Q: What does BEEF-vdW give for PdNiSn2 (10-10) (No. 164) (10.4 Å film) (remark: doubtful)?
A: The density of states N(E) averaged over approximately EF ± 0.2 eV is 0.496 states/eV per atom.

Task: estimate the BEEF-vdW result for Y2Pt3Cu (10-10) (No. 194) (14.1 Å film).
Answer: density of states N(E) averaged over approximately EF ± 0.2 eV 0.552 states/eV per atom

Q: What does r2SCAN+rVV10 give for WFePt2 (P4/mmm)?
A: The density of states N(E) averaged over approximately EF ± 0.2 eV is 0.480 states/eV per atom, the mean Fermi speed is 5.351 10⁵ m/s, the near-EF spin polarization is -27.55 % and the max. atomic spin moment ms is 3.288 μB.

Task: estimate the hybrid DFT (HSE06) result for Ta2NbW5 (No. 139).
Answer: density of states N(E) averaged over approximately EF ± 0.2 eV 0.394 states/eV per atom

Q: What does DFT (r2SCAN) give for YNi6Ge6 (10-11) (No. 191) (7.7 Å film)?
A: The density of states N(E) averaged over approximately EF ± 0.2 eV is 0.615 states/eV per atom.

Q: What does DFT (LDA) give for Ni4Si (No. 87)?
A: The density of states N(E) averaged over approximately EF ± 0.2 eV is 1.073 states/eV per atom.

Task: estimate the hybrid DFT (HSE06) result for TaCu5 (110) (No. 123) (5.7 Å film) (remark: doubtful).
Answer: density of states N(E) averaged over approximately EF ± 0.2 eV 0.375 states/eV per atom

Q: What does DFT-PBEsol give for Y6SbTe3S2 (010) (No. 12) (18.5 Å film)?
A: The density of states N(E) averaged over approximately EF ± 0.2 eV is 0.521 states/eV per atom.

Task: estimate the HISS result for the (001) surface of Zr6Ru5Pd (Immm) (13.8 Å film).
Answer: density of states N(E) averaged over approximately EF ± 0.2 eV 0.497 states/eV per atom

Task: estimate the HSEsol result for the (100) surface of Zr4NbN4 (I4/m) (10.6 Å film).
Answer: density of states N(E) averaged over approximately EF ± 0.2 eV 0.261 states/eV per atom

Task: estimate the r2SCAN+SOC result for Y6RuSb2 (No. 189).
Answer: density of states N(E) averaged over approximately EF ± 0.2 eV 0.988 states/eV per atom

Task: estimate the DFT (LDA) result for HfTi2V2N5 (No. 139).
Answer: density of states N(E) averaged over approximately EF ± 0.2 eV 0.558 states/eV per atom